{"compound": "O-vacancy complex with 2 N in place of 2 neighboring O, near the interface between amorphous HfO₂ and the amorphous In₃GaZn₂O₈ beneath it", "system": "at a depth of 0.1 Å in amorphous HfO₂ from interface 1", "method": "HSE", "remark": "one site in one model; involves a charge at which two N have bonded as N2 or its anion; the defect moves or rebonds away from this site; this method missed its lab check", "isotropic hyperfine coupling constant A_iso of the 14N nucleus with the most spin density, charge state +5 [MHz]": 8.2}